First-principles data

compound & symmetry & system & method & energy difference ΔE with respect to the unstrained lattice [meV/atom] & mean biaxial stress (tension positive) [GPa] \\
\hline
ZnBe5O6 & Cm, #8 & +2% biaxial strain in the (001) plane, other dimensions held & DFT (PBE) & 8.251 & 8.482 \\